Computed values

When AuZr2B2 [Cmmm] is calculated with r2SCAN+SOC, the V/N is 14.2 Å3/atom.